Task: estimate the rev-vdW-DF2 result for adsorbed MoO2F2 on Mo(110) with preadsorbed B at 23.2 atoms/nm² (supercell area of 1.12 nm²).
Answer: closest Mo(ads)–B(surf) contact 2.43 Å, closest O(ads)–B(surf) contact 1.35 Å and r_max(Mo–O), adsorbate-internal bonds 1.91 Å